DFT results

Pd3Cu3In2 in Pmmm by r²SCAN -> bulk modulus 147 GPa
Bi6TaO12 in R-3 by r²SCAN -> bulk modulus 76 GPa
Ba4Zn2In in R-3m by r²SCAN -> bulk modulus 16 GPa
clinopyroxene CaMgGe2O6 by r²SCAN -> bulk modulus 99 GPa
TmSb in Fm-3m by r²SCAN+rVV10 -> bulk modulus 70 GPa
Cu2ZnGeTe3S in Cm by r²SCAN+rVV10 -> bulk modulus 63 GPa
La3Ag2In4 in C2/m by r²SCAN -> bulk modulus 59 GPa
Ba2Sn3O8 in C2/m by r²SCAN -> bulk modulus 106 GPa
Ba3ScRhO6 in R-3c by r²SCAN -> bulk modulus 115 GPa
YRh2CuB in P4/mmm by r²SCAN -> bulk modulus 172 GPa
Nb3SiN in Cmcm by r²SCAN -> bulk modulus 240 GPa
BaPt4Ge12 in Im-3 by r²SCAN -> bulk modulus 109 GPa
La2MgSn2 in P4/mbm by r²SCAN -> bulk modulus 56 GPa
Y4Rh2CuGa in P4/mmm by r²SCAN -> bulk modulus 93 GPa
MoRu3P2 in Pmc21 by r²SCAN -> bulk modulus 272 GPa
Ba2RhIrN2 in Pmmm by r²SCAN -> bulk modulus 106 GPa
Mo2Cu3Ga8 in I-43d by r²SCAN -> bulk modulus 117 GPa
ScFeGa5 in P4/mmm by r²SCAN -> bulk modulus 92 GPa
Cu3AsSe2S2 in C2 by r²SCAN -> bulk modulus 74 GPa
ScZrGe2 in Amm2 by r²SCAN -> bulk modulus 113 GPa
SrPtGe2 in Cmcm by r²SCAN -> bulk modulus 83 GPa
Rb2Te3 in Pnma by r²SCAN+rVV10 -> bulk modulus 16 GPa
Dy4RhIn in F-43m by r²SCAN -> bulk modulus 67 GPa
AgC3N2H6S in P-1 by r²SCAN+rVV10 -> bulk modulus 18 GPa
WCuAl2 in Cmmm by r²SCAN -> bulk modulus 169 GPa
MgHfZrPd in P4mm by r²SCAN -> bulk modulus 94 GPa
Ni3IrGa4 in I4/mmm by r²SCAN -> bulk modulus 187 GPa
La3ScSb5 in P63/mcm by r²SCAN+rVV10 -> bulk modulus 64 GPa
BaPt in P63/mmc by r²SCAN -> bulk modulus 55 GPa
YScO3 in R-3 by r²SCAN -> bulk modulus 165 GPa
CuCo4GaS8 in F-43m by r²SCAN -> bulk modulus 120 GPa
MgAs4 in P21/c by r²SCAN -> bulk modulus 50 GPa